Computed values

compound, theory, formation energy [eV per atom]
junitoite (CaZn2Si2O7·H2O), r2SCAN, -2.4